Simulation summary

RPBE//r²SCAN+rVV10 run on hydroxylated α-cristobalite SiO2(101) (single silanols, 4.9 OH/nm²), reaction O-SiH(NMe2)2* + NH2 → O-SiH(NMe2)(NMeCH2)* + NH3 (hydrogen abstraction by a radical; following O-H* + SiH(NMe2)3 → O-SiH(NMe2)2* + HNMe2; the grafted Si is bonded to one O of the surface), 1.63 nm² supercell (remark: not checked against measurements; depends by tenths of an eV on whether the radical is hydrogen-bonded; depends on whether the radical takes a hydrogen bond) finished: activation barrier (from the adsorbed state) = 0.01 eV, transition-state energy (relative to the separated reactants) = -0.02 eV, reverse barrier (from the adsorbed products) = 0.73 eV, overall barrier (largest rise from any state to a later one, desorption included) = 0.01 eV
HSE06-D3(BJ)//r²SCAN+rVV10 run on Si(100)-(2×1):H with one H per dimer atom, etch step H2O2(g) → H2O (near the surface, with no covalent bond to it) + O (on a further Si and its neighbour Si), with the surface's Si-Si parted (the first reaction of H2O2 near the Si-Si dimer bond of (*Si)2(*SiH)SiH; biaxially strained by +2%), 1.23 nm² surface cell (remark: r2SCAN+rVV10 missed its lab check on barriers; another bond may react more easily) finished: activation barrier (from the adsorbed state) = 1.19 eV, transition-state energy (relative to the separated reactants) = 0.91 eV, reverse barrier = 5.78 eV, overall barrier (largest rise from any state to a later one) = 1.19 eV